Calculations on C on Si's site next to interstitial Li in α-quartz SiO2 [P3221] (charge 0, C1 symmetry, local vibrational mode: the highest of 3, mainly a stretch of O-C) with r2SCAN (remark: its lab check passed, but had no case like this) yield a harmonic vibrational frequency shift on substituting ¹³C for the defect's ¹²C of -19.0 cm⁻¹ and a Δω_harm (¹⁶O → ¹⁸O at an O site 1.33 Å from the defect C) of -32.1 cm⁻¹. Calculations on an O atom (bonded to 1 In and 2 Ga; 2.77 Å from the defect) at an O vacancy (charge 0; the missing O was bonded to 1 In, 1 Ga and 2 Zn; nearest metals Ga at 1.5 Å, In at 1.9 Å, Zn at 2.2 Å, Zn at 2.5 Å and In at 3.5 Å) in amorphous InGaZnO4 quenched at 270 K/ps with r2SCAN (remark: such values missed their lab check; a learned potential made the glass) yield a ¹⁷O C_Q of 6.02 MHz and a quadrupolar asymmetry of 0.37. With rev-vdW-DF2, we obtain for cyclo[CH2CH2CHCHCH]* → CpH* + H* on Ru(10-11) (remark: this method missed its lab check) an activation energy from the adsorbed reactant of 0.12 eV. Calculations on a surface O atom (bonded to 2 Hf; accepting an H bond from N; 1.4 Å below the adsorbate-free surface's top heavy atom) beside reacted Zr(NMe2)4 (turned into C8H25N4Zr (with H from the slab, on Hf and O)) on amorphous HfO2 with 6.7 OH per nm² (coverage 0.84 per nm²) with r²SCAN on r²SCAN+rVV10 geometries (remark: one small patch, and a learned potential made the glass; other products may be lower) yield a ground-state Bader charge of O of -1.26 e and a q_Bader(O) with the core hole (hole charge included) of -0.76 e.